Computed values

Task: estimate the PBE result for TiTa2V5C4 [P3m1] (-3% biaxial strain in the (0001) plane).
Answer: volume 11.5 Å³ per atom

Q: What does SCAN give for Au2PdInSn4 [P2/m]?
A: The density of states within about 0.2 eV of the Fermi level is 0.403 states/eV per atom.

Task: estimate the r2SCAN result for LuPtCu4 [F-43m].
Answer: density of states within about 0.2 eV of the Fermi level 0.586 states/eV per atom

Q: What does SevenNet-0 (machine-learned potential) give for 2H-BaMnO3 [P63/mmc] (-1% biaxial strain in the (10-10) plane) (remark: not the ground state)?
A: The energy relative to the unstrained cell is 1.514 meV/atom and the mean in-plane stress, positive in tension is -1.698 GPa.

Task: estimate the PBE+D3 result for a freestanding sheet of Bi3SbTe6 (+3% biaxial strain in its plane).
Answer: mean electron mass 0.09 electron masses

Task: estimate the PBE result for ordered Cs0.5Na0.5F [R-3m] (+0.5% biaxial strain in the (0001) plane).
Answer: strain normal to the (0001) plane -0.336 %

Q: What does r2SCAN give for Bi2ScAlO6 [P4/mmm]?
A: The lattice constant a is 3.934 Å, the lattice constant c is 7.721 Å, the density is 8.141 g/cm³, the mean distance to the nearest neighbour is 2.064 Å, the shortest distance from Bi to its first shell of neighbours is 2.706 Å and the longest distance from Bi to its first shell of neighbours is 2.807 Å.

Q: What does PBEsol give for InGaSe3 [C2/m]?
A: The volume is 24.4 Å³ per atom.

Q: What does PBE give for AgAlB4C4 [P2/m] (+1% uniaxial strain along [001])?
A: The theoretical smallest direct gap is 0.413 eV.

Task: estimate the r2SCAN result for In2GaSb2As [Imm2].
Answer: bulk modulus 50 GPa

Q: What does HSE06@PBE give for ordered Zr0.25Hf0.75O2 [Pmmm]?
A: The theoretical band gap is 5.65 eV.

Q: What does r2SCAN+D3(BJ) give for AlB3N2P2 [P3m1] (+1.2% biaxial strain in the (0001) plane)?
A: The volume is 11.1 Å³ per atom.